First-principles data

* unsupported 6-cation-layer (001) slab cleaved from ferroelectric o-HfO2 (Pca21), polarization along c, 1×2 surface cell, positive and negative polar surfaces bearing 2 OH⁻ and 2 H⁺ respectively, Lu-doped (2 on Hf sites, with 1 O vacancy, per 52 Å² cell), dopants in the surface cation layer on the positive side: r2SCAN on r2SCAN+rVV10 geometries (remark: the same calculation in r2SCAN+rVV10 missed its lab check; includes a lasting rearrangement of the host) segregation energy from the film's middle (negative if favorable) 0.079 eV per Lu